Computed values

Compound, Case, Method, Remark, ALD window upper limit (scan range 50–400 °C) [°C]
"thermal ALD of Ir on Ir(100) using CpIr(1,3-butadiene) and O₃", "doses: 10 Pa for 2 s then 100 Pa for 10 s, with 5 s purges", a mean-field microkinetic model on rev-vdW-DF2 (worse than guessing on published processes), "this model missed its lab check; depends on steps whose barriers are unknown; the model has no sink for the precursor's carbon, so any that stays limits growth; no sign that the precursor is stable; the precursor may go on decomposing, so the real window may end far lower; the film may be impure; the window has gaps; near this end, the outcome rests on a by-product's vapour pressure, which is very unsure; near this end, etching may be this functional's error", 375
three-pulse Ni(iPr-dad)2 then O₃ then H₂ thermal ALD route to Ni on Ni(111), "doses: 10 Pa for 2 s then 100 Pa for 10 s then 100 Pa for 10 s, with 5 s purges, iPr-dad: 1,4-diisopropyl-1,4-diazabutadiene", a mean-field microkinetic model on r²SCAN+rVV10//rev-vdW-DF2 (worse than guessing on published processes), "this model missed its lab check; the model has no sink for the precursor's carbon, so any that stays limits growth; no sign that the precursor is stable", 400
"thermal ALD of Ru on Ru(10-11) from Ru(EtCp)(dmpd), then O3, then H2", "doses: 10 Pa for 2 s then 100 Pa for 10 s then 100 Pa for 10 s, with 5 s purges, dmpd: 2,4-dimethylpentadienyl", a mean-field microkinetic model on optB88-vdW//rev-vdW-DF2 (worse than guessing on published processes), "this model missed its lab check; the model has no sink for the precursor's carbon, so any that stays limits growth; no sign that the precursor is stable; saturation is unsure, as dense layers rebuild the surface", 400